DFT-HSE06 run on diamond cubic Si in Fd-3m, nickel substitutional (Ni_Si), charge -1, spin 1/2, about Cs symmetry (remark: not the lowest state that a search found; the ground state is unsure) finished: sum of Ni atomic spin populations = 0.58 electrons, sum of Si atomic spin populations = 0.42 electrons